DFT results

| Crystal | Symmetry | Method | Re(ε) at 633 nm | Im(ε) at 633 nm |
|---|---|---|---|---|
| As1 H1 Pa1 Ru1 | #129 | r²SCAN | 8.9 | 18 |
| Ni2 Pt1 Zr1 | #63 | r²SCAN | 7.9 | 33 |
| As2 Pb1 Zn2 | #164 | r²SCAN | 26 | 29 |
| Nb1 Pd1 Ta6 | #65 | r²SCAN | -13 | 24 |
| Ga1 Mg1 | #123 | r²SCAN | -9.2 | 12 |
| La2Rh3PdSn2 | P3m1 | r²SCAN | -1.6 | 16 |
| Cu1 Pd4 Pt4 | #139 | r²SCAN | -19 | 22 |
| Ge2 Ru2 Yb1 | #139 | r²SCAN | 4.0 | 16 |
| Cr1 Nb6 Rh1 | #139 | r²SCAN | -12 | 27 |
| Ta2FeCo9 | P4/mmm | r²SCAN | 3.2 | 40 |
| Al1 C1 Er3 | #221 | r²SCAN | 12 | 14 |
| BaZnIn3 | I4mm | r²SCAN | -2.1 | 22 |
| Ni2 Sr1 Zn1 | #160 | r²SCAN | -0.19 | 14 |
| In3 Pt7 | #12 | r²SCAN | -3.1 | 30 |
| Cu1 La2 Pt3 Sn4 | #115 | r²SCAN | 0.76 | 16 |
| PrPd2Si | Pnma | r²SCAN | -0.37 | 21 |